[r²SCAN] LiLa2In (#225): volume per atom = 31 Å³ per atom
[r²SCAN] Li4CoFeS4 (#156): volume per atom = 16 Å³ per atom